- cubic C (Fd-3m), cleavage through a sheet of interstitial H in the (111) plane, 1 H per 2 primitive in-plane unit cells (planar density 9.12 × 10¹⁴ cm⁻²), electrically neutral cell, fracture plane between layers initially 1.54 Å apart: DFT (r2SCAN) (remark: not checked against measurements; the guests' form in the crystal is probably only metastable) change in the work of rigid separation from the pure host value, per hydrogen atom -4.98 eV, ideal cleavage strength (rigid separation) 41.3 GPa, relative change in peak traction with respect to the pure crystal -61.3 %